Calculated properties

We ran r2SCAN on SnBaO2 [P21/c] and found that its density is 6.04 g/cm^3, its energy relative to competing phases is 89 meV per atom and its cohesive energy of the solid is 4.94 eV per atom. When β-WC is calculated with r2SCAN, the density is 15.66 g/cm^3, the energy relative to competing phases is 496 meV per atom, the cohesive energy of the solid is 7.48 eV per atom and the electronic DOS g(EF) is 0.50 per eV per atom. Experiment gives WC (hexagonal, P-6m2) a cohesive energy of 8.31 eV per atom (atomization energy from thermochemical data at 298 K). Experiment gives WC (α, hexagonal, P-6m2) a density of 15.7 g/cm³ (293 K).